Calculations on the (0001) surface plane of Ru4 Ti3 Zn1 (space group R-3m, rhombohedral) (terminated by a half layer of Zn over Ru) with r2SCAN meta-GGA yield an E<sub>surf</sub> of 2.50 J/m2.
Calculations on the (116) surface of Sr2NdCu2NbO8 (space group I4/mcm) (ending in half a plane of O over 2 O) with r2SCAN meta-GGA yield an E<sub>surf</sub> of 0.98 J/m2.
Calculations on the (001) surface of Sm3Ru (space group Pnma) (ending in Ru over Sm) with r2SCAN meta-GGA yield an E<sub>surf</sub> of 1.11 J/m2.
With r2SCAN meta-GGA, we obtain for the (103) surface plane of Co1 Ni5 (space group P4/mmm, tetragonal) (terminated by Co1 Ni5 over Co1 Ni5) an E<sub>surf</sub> of 2.17 J/m2.
Calculations on the (100) surface of K2Zn(NH2)4 (space group P-1) (ending in 3 H (out of 4 H) over half a plane of N, N, H (out of 4 H) and Zn) with r2SCAN meta-GGA yield an E<sub>surf</sub> of 0.18 J/m2.
Calculations on the (11-21) surface plane of β-V<sub>2</sub>N (terminated by a half layer of N over 3 V) with r2SCAN meta-GGA yield an E<sub>surf</sub> of 2.44 J/m2.
With r2SCAN meta-GGA, we obtain for the (011) surface of Cu2V6O15 (space group P-1) (ending in 2 O over 2 Cu) an E<sub>surf</sub> of 0.41 J/m2.
Calculations on the (010) surface plane of Fe4 Si2 Zr1 (space group Pnnm, orthorhombic) (terminated by a half layer of Zr over Fe) with r2SCAN meta-GGA yield an E<sub>surf</sub> of 2.31 J/m2.
Calculations on the (111) surface of Ni2HfGa (space group Fm-3m) (ending in half a plane of Ga over Ni) with r2SCAN meta-GGA yield an E<sub>surf</sub> of 2.09 J/m2.
Calculations on the (011) surface of CuIrSiS4 (space group Imma) (ending in half a plane of Ir over Cu) with r2SCAN meta-GGA yield an E<sub>surf</sub> of 1.15 J/m2.
With r2SCAN meta-GGA, we obtain for the (110) surface plane of Cr3 N1 Rh1 (space group Pm-3m, cubic) (terminated by a half layer of Cr over CrRhN) an E<sub>surf</sub> of 2.33 J/m2.
Calculations on the (101) surface of ScAu4 (space group I4/m) (ending in Au over Au and Sc) with r2SCAN meta-GGA yield an E<sub>surf</sub> of 1.47 J/m2.